First-principles data

TaMo3Se6Te2 in #1, neutral interstitial Mo, 24-atom host supercell by vdW-DF-cx (remark: doubtful: the cells may differ in a second way, such as a distortion that only some of them made, so their differences needn't come from the stated change) → density of states within about 0.4 eV of the Fermi energy 0.305 states/eV per atom
Ti4AgCu3Al4 in Amm2, neutral Al-on-Ti antisite (next to 1 Ag, 5 Al, 6 Cu and 4 Ti), 36-atom cell, from the pure elements by DFT-r2SCAN → defect formation enthalpy ΔHf 0.8 eV
In3GaSe2S2 in Cm by r2SCAN+D3(BJ) → unit-cell parameter a 11.26 Å, cell length b 3.912 Å, length of lattice vector c 9.572 Å
Ba8Pd4TeS3 in #12 by DFT-HSE06 → mean bond length at the S site for 6-fold coordination 3.267 Å, mean bond length at the Te site for 6-fold coordination 3.360 Å
NiZn13 in #12 by DFT-PBEsol → min. optical phonon freq. at Γ (imag. as negative) 48.79 1/cm
TlF in #57, 2D slab, layer count 2 by r2SCAN+rVV10 → mean NN distance 2.428 Å, distance between the outermost atomic planes 9.368 Å, mean layer spacing 6.163 Å
ordered PtSe0.5S0.5 in #77 by DFT-HSE06 → theoretical band gap Eg 1.1 eV
SrPdCuGe2 in I-4m2 by DFT-PBEsol → density of states within about 0.4 eV of the Fermi energy 0.448 states/eV per atom